Simulation summary

DFT-r2SCAN gives orthorhombic Sc₂ZrN₃ (Immm, #71) (partner: Ag(001), face: (0 1 0)) a work of adhesion to Ag(001) by r2SCAN of 0.81 J/m², a wetting ratio with Ag(001) by r2SCAN of 0.40 and an energy of the interface with Ag(001) by r2SCAN of 1.67 J/m².